crystal & space group & case & functional & surface relaxation Δz of the outer Na atoms (relative to the slab center, outward positive) [Å] \\
\hline
NaY(BH4)4 & C2221 & (110) surface, ending in Na over 3 H & DFT-r2SCAN & -0.88 \\